Calculations on Sr2CeRhO6 [P2_1/c] with r²SCAN yield a local magnetic moment on Rh of 0.55 μ_B.